DFT-PBEsol predicts that the (0 1 0) CaMgF4 surface (C2/c) (10.8 Å slab) has an ionization energy of 9.07 eV.
DFT-PBEsol gives the (1 1 0) GaAl2P3 surface (C2221) (15.5 Å slab) an ionization energy of 5.56 eV.
DFT-HSE06 predicts that Si substituting for C in a sheet of LiCN4H2O (1 in 4) (remark: doubtful) has an ionization energy of 5.82 eV.
PBEsol+D3(BJ) predicts that the (1 0 0) SnGe4C surface (I-4m2) (d_slab = 3.8 Å, hydrogen termination) has an ionization energy of 4.03 eV.
r²SCAN+D3(BJ)-ATM predicts that the (001) surface of LaVO4 (I41/a) (5.9 Å film) has an ionization energy of 7.08 eV.
MS1 gives the (11-20) ordered Na0.5Li0.5BeP surface (P-3m1) (5.5 Å slab) an ionization energy of 4.74 eV.
HISS gives a (0 0 1) slab of YInO3 (yttrium indate) (Pnma) (10.9 Å slab) an ionization energy of 6.96 eV.
r²SCAN+rVV10 predicts that the (0 0 1) FeSeS surface (P213) (13.8 Å slab) has an ionization energy of 5.20 eV.
DFT-HSE06 predicts that the (0 1 0) YNbN2O surface (Pmc21) (12.3 Å slab) has an ionization energy of 5.75 eV.
DFT (LDA) predicts that the (11-20) CdZn2Se3 surface (P3m1) (8.2 Å slab) has an ionization energy of 5.92 eV.
DFT-HSE06 gives the (11-20) Rb2K2CdP2 surface (R-3m) (5.8 Å slab) an ionization energy of 2.21 eV.
DFT-PBEsol predicts that the (0 1 0) Sr2CaP4 surface (Fdd2) (8.6 Å slab) has an ionization energy of 3.22 eV.